{"compound": "(11-20) NiCuF6 surface", "space_group": "R-3", "system": "7.3 Å thin film", "method": "r²SCAN+rVV10", "remark": "doubtful: it includes the strain energy of another functional's geometry", "γ_surf [J/m²]": 0.91}
{"compound": "(001) LuNiAl2 surface", "space_group": "Cmcm", "system": "16.9 Å thin film", "method": "vdW-DF-cx", "remark": "doubtful: it includes the strain energy of another functional's geometry", "γ_surf [J/m²]": 2.10}
{"compound": "Fe4NiAl5", "space_group": "P4/mmm", "system": "(110) surface, 4.0 Å film", "method": "MACE-MPA-0 (machine-learned potential)", "γ_surf [J/m²]": 1.64}
{"compound": "(001) MnFeB3 surface", "space_group": "Cmcm", "system": "10.3 Å thin film", "method": "DFT-PBEsol", "γ_surf [J/m²]": 3.05}
{"compound": "(10-11) OsTlO3 surface", "space_group": "R-3", "system": "9.0 Å thin film", "method": "HSE12s+SOC", "remark": "doubtful: it includes the strain energy of another functional's geometry", "γ_surf [J/m²]": 0.29}
{"compound": "(110) Sc3Se2S2 surface", "space_group": "C2/m", "system": "7.0 Å thin film", "method": "MACE-MPA-0 (machine-learned potential)", "γ_surf [J/m²]": 0.70}
{"compound": "Sc4SiSe3", "space_group": "I4/mmm", "system": "(100) surface, 5.4 Å film", "method": "SevenNet-0 (machine-learned potential)", "γ_surf [J/m²]": 0.54}
{"compound": "(001) Pt8Sn surface", "space_group": "I4/mmm", "system": "7.9 Å thin film", "method": "DFT-r2SCAN", "γ_surf [J/m²]": 1.79}
{"compound": "(10-11) hexagonal tantalum diboride surface", "system": "12.4 Å thin film", "method": "HISS", "remark": "doubtful: it includes the strain energy of another functional's geometry", "γ_surf [J/m²]": 1.69}
{"compound": "(10-10) AuBi2Sb surface", "space_group": "R-3m", "system": "3.7 Å thin film", "method": "DFT (LDA)", "remark": "doubtful: it includes the strain energy of another functional's geometry", "γ_surf [J/m²]": 0.52}
{"compound": "(110) marcasite-type platinum dibismuthide surface", "system": "8.6 Å thin film", "method": "r²SCAN+SOC", "remark": "doubtful: it includes the strain energy of another functional's geometry", "γ_surf [J/m²]": 0.71}
{"compound": "LaAlWO6", "space_group": "P312", "system": "(11-20) surface, 7.6 Å film", "method": "DFT-HSE06", "γ_surf [J/m²]": 1.26}
{"compound": "InGa3N3As", "space_group": "Cm", "system": "(010) surface, 8.7 Å film", "method": "DFT-HSE06", "remark": "doubtful: it includes the strain energy of another functional's geometry", "γ_surf [J/m²]": 0.39}
{"compound": "(100) Au4In2SnSb surface", "space_group": "I4/mmm", "system": "8.4 Å thin film", "method": "DFT-PBEsol", "γ_surf [J/m²]": 0.49}
{"compound": "(100) MnRh5Cu2 surface", "space_group": "I4/mmm", "system": "7.5 Å thin film", "method": "DFT-PBEsol", "γ_surf [J/m²]": 2.56}
{"compound": "CrN (chromium nitride)", "space_group": "I4/m", "system": "(110) surface, 15.9 Å thin film", "method": "SevenNet-l3i5 (machine-learned potential)", "γ_surf [J/m²]": 0.51}